First-principles data

ordered Hf0.5Zr0.5O2 (Pc), W-on-Hf substitution, polar orthorhombic phase, Hf and Zr in alternate (001) planes, charge -2, spin 1, about C1 symmetry, nucleus: Hf with 7 O at 2.06 to 2.24 Å, 3.29 Å from the atom with the most spin; PBEsol on HSE06 geometries (remark: hardly checked against measurements for such a metal; this charge is never the stable one; the isotropic part lacks core polarization); isotropic hyperfine coupling constant of ¹⁷⁷Hf 4.43 MHz; ¹⁷⁷Hf anisotropic hyperfine parameter b (A∥ = a + 2b) 0.46 MHz
monoclinic HfO2, S-on-O substitution adjacent to a Sc-on-Hf substitution, charge 0, spin 1/2, on the O site with 3 Hf at a mean 2.08 Å, about C1 symmetry, nucleus: Hf with 6 O at 2.04 to 2.21 Å and 1 S at 2.85 Å, 2.85 Å from the atom with the most spin; DD-PBE0 on HSE06 geometries (remark: this charge is never the stable one; the isotropic part lacks core polarization); isotropic hyperfine coupling constant of ¹⁷⁷Hf 7.51 MHz; ¹⁷⁷Hf anisotropic hyperfine parameter b (A∥ = a + 2b) 2.89 MHz
HfSiO4 (I41/amd), La on Hf's site next to P on Si's site, charge +1, spin 1/2, about C2v symmetry, nucleus: Hf with 8 O at 2.08 to 2.34 Å, 2.15 Å from the atom with the most spin, mean of 2 alike; r2SCAN on HSE06 geometries (remark: not a gapped ground state in this method; the isotropic part lacks core polarization); isotropic hyperfine coupling constant of ¹⁷⁷Hf -8.30 MHz; ¹⁷⁷Hf anisotropic hyperfine parameter b (A∥ = a + 2b) 1.65 MHz
c-In2O3, Hf-on-In substitution adjacent to a Zn-on-In substitution, charge +1, spin 1/2, on the In site with 6 O at a mean 2.19 Å and the In site with 6 O at a mean 2.19 Å, about C1 symmetry, nucleus: Hf with 6 O at 2.04 to 2.20 Å, part of the defect, 5.07 Å from the atom with the most spin; PBEsol on HSE06 geometries (remark: a lower, rearranged state exists; the isotropic part lacks core polarization); isotropic hyperfine coupling constant of ¹⁷⁷Hf -1.08 MHz; ¹⁷⁷Hf anisotropic hyperfine parameter b (A∥ = a + 2b) 0.02 MHz
m-ZrO2, C-on-O substitution adjacent to a Hf-on-Zr substitution, charge -1, spin 1/2, on the O site with 4 Zr at a mean 2.21 Å, about C1 symmetry, nucleus: Hf with 6 O at 2.08 to 2.25 Å and 1 C at 2.23 Å, part of the defect, 2.23 Å from the atom with the most spin; r2SCAN on HSE06 geometries (remark: this charge is never the stable one; the isotropic part lacks core polarization); isotropic hyperfine coupling constant of ¹⁷⁷Hf -23.8 MHz; ¹⁷⁷Hf anisotropic hyperfine parameter b (A∥ = a + 2b) -0.81 MHz